4H-carborundum (P63mc), F_C–Ti_Si center, 4H polytype, charge -1, on the C site with 4 Si at 1.89 Å and the Si site with 4 C at 1.89 to 1.90 Å
functional: r²SCAN
remark: such values missed their lab check
initial-state C 1s binding-energy shift from the perfect crystal (one atom 2.4 Å from the defect's centre): -0.83 eV
initial-state C 1s binding-energy shift from the perfect crystal (one atom 2.5 Å from the defect's centre): -0.84 eV
initial-state C 1s binding-energy shift from the perfect crystal (one atom 2.9 Å from the defect's centre): -0.84 eV
initial-state C 1s binding-energy shift from the perfect crystal (one atom 3.0 Å from the defect's centre, the lower in value of 2 sorts there): -0.41 eV
initial-state C 1s binding-energy shift from the perfect crystal (one atom 3.0 Å from the defect's centre, the higher in value of 2 sorts there): -0.32 eV
initial-state C 1s binding-energy shift from the perfect crystal (one atom 3.2 Å from the defect's centre): -0.39 eV